- Sc₃PdGa₅ intermetallic (P6̄2m, No. 189): r²SCAN+D3(BJ) formation energy -0.8 eV per atom
- GeMg₂N₄Sn (Pmn2₁, No. 31): r²SCAN+D3(BJ)-ATM (remark: doubtful: it includes the strain energy of another functional's geometry) formation energy -0.6 eV per atom